Simulation summary

[DFT-PBEsol] trigonal LaPdIn intermetallic [No. 157]: density of states within about 0.4 eV of the Fermi level = 0.681 states/eV per atom
[SOGGA11] Ti5VN3 [Cmmm], S substituting for N (site 4 of 4), 1 in 12: density of states within about 0.4 eV of the Fermi level = 0.624 states/eV per atom